Computed values

RaTeI in P4bm / r²SCAN / density 6.14 g/cm3 / energy relative to competing phases -2 meV per atom / cohesive energy 3.38 eV/atom
chalcopyrite BeSiAs2 in I-42d / r²SCAN / magnetic moment per atom 0.00 μ_B/atom
As1 Pd1 in #225 / GGA-PBEsol / mean atomic volume 17.1 Å³ per atom
Cu1 Li1 Pd2 in #123 / GGA-PBEsol / magnetic moment per atom 0.00 μ_B/atom
As1 Bi1 O3 in #9 / r2SCAN+rVV10 / enthalpy of formation -1.35 eV/atom
Ni1 S1 Se1 in #31 / r²SCAN / density 5.48 g/cm3 / cohesive energy 3.73 eV/atom
Br1 Nd1 O1 in #129 / r2SCAN+D4 / enthalpy of formation -3.21 eV/atom
Be1 Br5 Li1 Pd1 in #6 / r2SCAN+rVV10 / frequency of the lowest-lying optical mode 19 1/cm / highest zone-centre vibrational frequency including the LO shift 557 1/cm / total hyperbolic bandwidth 181 1/cm / frequency of the softest polar mode 100 1/cm
Al1 Cs1 F6 Rb2 in #216 / r²SCAN / density 4.12 g/cm3 / energy relative to competing phases 9 meV per atom / cohesive energy 4.53 eV/atom
Nb2 Zr1 in #227 / r²SCAN (remark: the magnetic order is undecided) / magnetic moment per atom 0.14 μ_B/atom
Nb2 Re1 Tc1 in #225 / linear response in PBEsol / λ 0.17
Ga1 Ru3 U2 in #166 / GGA-PBEsol (remark: the magnetic order is undecided) / magnetic moment per atom 0.08 μ_B/atom